DFT results

Calculations on Mo2Si (space group P-31m) (+1.5% biaxial strain in the (0001) plane) with GGA-PBEsol yield a volume of 17.5 Å³/atom.